DFT results

With HSE06 hybrid DFT, we obtain for Zn_Al point defect close to the interface of amorphous Al2O3 on amorphous In3GaZn2O8 (1.2 Å deep in the a-Al2O3 layer measured from interface 2, bonded to 4 O) (remark: one site in one model; a metastable level; this method missed its lab check; includes rebonding) a vertical transition level relative to the a-In3GaZn2O8 valence band maximum, q = 0 → -1 of 2.22 eV, a Franck-Condon relaxation energy in charge state -1 after the vertical transition from 0 of 1.55 eV and a ΔQ = (Σ mi ΔR_i²)^½ between charge states 0 and -1 of 5.7 amu^½ Å.